Computed values

At the DFT-LDA level, RbIrTe2 in P63/mmc, #194 (lattice parameters set to CsIrTe2 values) shows a computed E_gap of 0.60 eV. According to r2SCAN meta-GGA, Hg5SSe4 in I-4, #82 (remark: without LO-TO splitting) has an ω_max(Γ) of 241 cm^-1.